Calculated properties

[rev-vdW-DF2] α-cristobalite SiO2(101) with 4.9 single silanols per nm², band of the bend of CH bonded to two C and Hf (mixed with the C-C stretch of CH bonded to two C and Hf; the highest in wavenumber of 5 such; 4 modes per cell) at the reacting site after the step O-Hf(C5H5)2Cl* + H2O → O-Hf(C5H5)2(OH)* + HCl (earlier: HfCp2Cl2 binds at O-H and loses Cl as HCl), 1.6 nm² cell (remark: such values missed their lab check in r2SCAN+rVV10; the product may have lower forms): harmonic freq. (intensity-weighted avg.) = 1433 cm^-1
[rev-vdW-DF2] clean (0001) surface of ruthenium, band of the rock of CH3 bonded to N (mixed with the antisymmetric deformation of CH3 bonded to N; the highest in wavenumber of 4 such; 5 modes per cell) at the reacting site after the step Ta(NMe2)5 → Ta(NMe2)4* + NMe2*, 1.0 nm² surface cell (remark: such values missed their lab check in r2SCAN+rVV10; the product may have lower forms): harmonic freq. (intensity-weighted avg.) = 1214 cm^-1
[r2SCAN+rVV10] clean Ge(001)-2×1, gain peak (mostly the Ge-H stretch of GeH bonded to three Ge) in the infrared difference spectrum (after less before, reacting groups only, field normal to the surface, 20 cm-1 line width) of the step PH3(g) → PH2* + H* (at the two atoms of one dimer (bare Ge and bare Ge)), 2.6 nm² cell (remark: the product may have lower forms): harmonic vibrational frequency = 2054 cm^-1
[rev-vdW-DF2] otherwise H-covered Si(001)-2×1, band of the antisymmetric Ge-H stretch of GeH3 bonded to Sn (2 modes per cell) at the reacting site after the step Ge2H6(g) → GeH3* + GeH3* (at the two atoms of one dimer (bare Si and bare Sn)), 2.4 nm² cell (remark: the product may have lower forms): harmonic freq. (intensity-weighted avg.) = 2070 cm^-1
[HSE06 at r2SCAN's lattice] rutile GeO2, vacancy-N pair (V_O–N_O), charge -1, C1 symmetry, local vibrational mode: the only one (remark: its lab check passed, but had no case like this): harmonic frequency = 977 cm^-1
[PBEsol at r2SCAN's lattice] zinc-blende CdTe [F-43m, cubic], H-Ag pair (H_i–Ag_Cd), charge 0, C3v symmetry, local vibrational mode: the 2nd highest of 2, a bend or wag of H across its bonds to Te and Ag, 2-fold degenerate: harmonic mode frequency ω (64-site supercell, Brillouin zone sampled at one point) = 401 cm^-1
[r2SCAN+rVV10] hydroxylated monoclinic HfO2(-111) with terminal and bridging OH densities of 2.3 and 2.3 nm⁻² respectively, band of the Hf-O stretch of OH bonded to Hf (mixed with the torsion of OH bonded to Hf; 3 modes per cell) at the reacting site before the step O-H* + HfI4 → O-HfI3* + HI, 1.3 nm² surface cell (remark: such values missed their lab check in r2SCAN+rVV10; less sure, as it couples to atoms that were held): harmonic freq. (intensity-weighted avg.) = 538 cm^-1, harmonic freq. (deuterated, H → D) = 495 cm^-1
[rev-vdW-DF2] β-Si3N4(0001) (NH2: 6.0 nm⁻², NH: 6.0 nm⁻²), band of the Si-C stretch of CH3 bonded to Si (mixed with the skeletal bend at Si bonded to C and three N; symmetric Si-N stretch of NH bonded to two Si; the higher in wavenumber of 2 such; one mode per cell) at the reacting site after the step N-H* + SiMe2(NMe2)2 → N-SiMe(NMe2)2* + CH4, 1.5 nm² surface cell (remark: such values missed their lab check in r2SCAN+rVV10; the product may have lower forms): harmonic vibrational frequency = 735 cm^-1
[rev-vdW-DF2] amorphous InGaZnO4 with 6.9 OH per nm², band of the Ga-O stretch of OH bonded to Ga (one mode per cell) at the reacting site after the step O-SiH3* + H2O → O-SiH2(OH)* + H2 (earlier: SiH3(NiPr2) binds at O-H and loses NiPr2 as HNiPr2), 1.2 nm² cell (remark: such values missed their lab check in r2SCAN+rVV10; one small patch, and a learned potential made the glass; the product may have lower forms): harmonic vibrational frequency = 582 cm^-1
[PBEsol at r2SCAN's lattice] ordered Hf0.5Zr0.5O2 [Pc, monoclinic], W-N pair (W_Hf–N_O), polar orthorhombic phase, Hf and Zr in alternate (001) planes, charge 0, at a 3-fold site of O, C1 symmetry, local vibrational mode: the only one, mainly a stretch of W-N (remark: its lab check passed, but had no case like this): harmonic frequency = 936 cm^-1
[r2SCAN+rVV10] clean (110) surface of molybdenum, band of the up-and-down vibration of H bonded to three Mo (mixed with the in-plane vibration of H bonded to three Mo; one mode per cell) at the reacting site after the step Me* → CH2* + H* (earlier: Me is adsorbed alone), 1.1 nm² surface cell (remark: such values missed their lab check in r2SCAN+rVV10; the product may have lower forms): harmonic vibrational frequency = 1225 cm^-1, harmonic freq. (deuterated, H → D) = 867 cm^-1
[r2SCAN] 4H-SiC, B-Al pair (B_C–Al_Si), 4H polytype, charge +4, C3v symmetry, local vibrational mode: the 2nd highest of 2, mostly of atoms other than the defect's B, in a phonon gap (remark: its lab check passed, but had no case like this): harmonic frequency = 672 cm^-1